DFT results

ZrIrCo (Imma)
functional: SG4
DOS near EF (about ±0.2 eV): 1.152 states/eV per atom

CaSbO3 (R-3), in the CaBiO3 lattice
functional: HSE06+BSE
median energy of optical excitations: 5.492 eV

RbLiH2Br2Cl2 (C2), C2 order with 67% unlike pairs
functional: PET-MAD-S 1.6 (machine-learned potential)
V/N: 25.5 Å³ per atom

PbSn4Se5 (C2/m)
functional: GAM
theoretical band gap Eg: 0.00 eV